rutile TiO2 in P42/mnm, Zn on Ti's site, net spin 1 μB at charge -1 and 0 μB at charge -2; HSE06 (remark: one charge is never the lowest (negative U); depends on the cell's size; such barriers missed their lab check, and real ones can be far lower); classical capture barrier from the configuration-coordinate curves (electron capture at charge -1) 0.61 eV